Simulation summary

We ran transition-state theory on rev-vdW-DF2//r²SCAN+rVV10 (no better than guessing on published processes) on the initial uptake of dicarbonyl(methylcyclopentadienyl)(nitrosyl)molybdenum after the inhibitor acetic acid (100 Pa; a full layer wherever it stays) on bare (100) face of TiN vs. amorphous Al2O3 with 7.2 OH per nm² (precursor at 10 Pa) (remark: this method missed its lab check on sticking probabilities; first steps on ideal surfaces, not a film's selectivity; one patch of a glass that a learned potential made; the slab has a lower form; this approach missed its lab check on selectivity; uptake on Al2O3 is rough; uptake on TiN(100) is rough) and found that its log10(rate on TiN(100) / rate on Al2O3) at 150 °C is -11.9, its log10(rate on TiN(100) / rate on Al2O3) at 250 °C is -9.8 and its log10(rate on TiN(100) / rate on Al2O3) at 350 °C is -8.5.
When tetragonal P42/nmc ZrO2 with Al substituting 6.25% of the cation sites and charge-compensating vacancies on 1.56% of the O sites (stress-free, one quasi-random Zr30Al2O63 cell) is calculated with PBEsol (remark: not checked against measurements), the mean electronic dielectric constant is 5.43.
We ran r²SCAN ΔSCF on an O atom (neighbours Ga at 1.89 Å (which has 4 O), In at 2.12 Å (6 O), Zn at 2.17 Å (4 O), In at 2.19 Å (5 O); 2.78 Å from the defect) at an O vacancy (charge 0; the missing O was bonded to 1 In, 1 Ga and 2 Zn; nearest metals In at 1.7 Å, Zn at 1.9 Å, Zn at 2.1 Å, Ga at 2.6 Å and In at 3.3 Å) in amorphous InGaZnO4 (remark: not checked against measurements; a learned potential made the glass) and found that its XPS chemical shift ΔEb of the O 1s level relative to its mean in the defect-free film is 0.57 eV.
When a ferroelectric Pca2_1 Hf0.5Zr0.5O2(001) film sandwiched between Nb-terminated NbN(111) electrodes under short-circuit conditions (8 cation planes thick, ordered alloy, rock-salt NbN strained to fit the film, abrupt single-domain model, polarization counted from cubic fluorite, planes counted from the interface that the polarization points away from) is calculated with r²SCAN+rVV10 (remark: not checked against measurements; an electrode reconstructed), the Fermi-level density of states of cation layer 1 is 0.21 per eV per cation, the Fermi-level density of states of cation layer 2 is 0.015 per eV per cation, the Fermi-level density of states of cation layer 3 is 0.0016 per eV per cation, the Fermi-level density of states of cation layer 4 is 0.00032 per eV per cation, the Fermi-level density of states of cation layer 5 is 0.0012 per eV per cation and the Fermi-level density of states of cation layer 6 is 0.014 per eV per cation.
When the reaction BrNO(g) + e⁻ → NO⁺(g) + Br⁻(g) + e⁻ is calculated with B2GP-PLYP-D3(BJ)//ωB97X-D3(BJ) (remark: not checked against measurements), the 0 K thermochemical threshold energy is 7.16 eV.
We ran PBEsol on anatase (TiO2)_8 containing 3 substitutional Zr at Ti positions (one quasi-random cell, stress-free, space group P2, the ideal anatase cell's axes a ≤ b, single domain at 0 K and fixed strain) (remark: the same calculation in r2SCAN+rVV10 missed its lab check; a very soft mode makes the permittivity uncertain along one axis; the cell is polar, so this may be a frozen ferroelectric's response) and found that its smallest principal value of the zero-frequency dielectric tensor is 23.8, its second-largest principal static dielectric constant is 66.8 and its static relative permittivity εr (maximum principal value) is 162.
We ran PBEsol on substitutional gallium on the silicon site (Ga_{Si}) in fluorite-type CoSi2 (remark: not checked against measurements) and found that its Ω_rel is 3.2 Å³, its dE_f/dε for biaxial strain in the (001) plane, tension positive is -30 meV/% and its dE_f/dε (uniaxial stress ∥ [100], tensile ε > 0) is -9 meV/%.
When a vacancy of Si next to a vacancy of Si in diamond cubic Si (Fd-3m) (net spin 1 μB at charge -1 and 0 μB at charge -2) is calculated with r2SCAN (remark: the spin is unsure; may be a broken-symmetry spin state; such values missed their lab check), the emission FWHM at 0 K for hole capture in charge state -2 is 0.08 eV.
We ran optB88-vdW//rev-vdW-DF2 on the elementary step CH3O* → HCHO* + H* at the Al/Ni-terminated (110) surface of NiAl (remark: the same calculation in rev-vdW-DF2 missed its lab check) and found that its reaction barrier measured from the adsorbed reactant is 1.32 eV.
We ran r2SCAN on an O atom (neighbours Ga at 1.84 Å (which has 5 O), Ga at 1.84 Å (3 O), Zn at 2.00 Å (4 O); 2.93 Å from the defect) at an O vacancy (charge +1; the missing O was bonded to 2 Ga and 1 Zn; nearest metals Ga at 1.4 Å, Ga at 1.8 Å, Zn at 2.6 Å, Ga at 3.5 Å and Zn at 3.6 Å) in amorphous GaZnO_x (Ga/Zn = 2/1) (remark: not checked against measurements; a learned potential made the glass; this form is never the stable one in HSE06) and found that its isotropic hyperfine interaction constant of the ¹⁷O nucleus is -57.1 MHz, its smallest-magnitude principal component of the oxygen-17 hyperfine interaction is -46.6 MHz, its principal ¹⁷O hyperfine coupling constant of intermediate magnitude is -47.1 MHz and its ¹⁷O HFC tensor principal value of greatest magnitude is -77.6 MHz.
We ran rev-vdW-DF2 on the dissociation of adsorbed AlH(N(CH3)3) into adsorbed AlH and adsorbed N(CH3)3 on Al-terminated RuAl(100) (remark: this method puts whole depositions too far uphill) and found that its energy of reaction with all species adsorbed separately is -0.34 eV.
We ran rev-vdW-DF2 on the reaction CH3C(CH)CH2* → CH3C(CH)CH* + H* on Mo(321) (remark: this method missed its lab check) and found that its reaction barrier measured from the adsorbed reactant is 0.43 eV.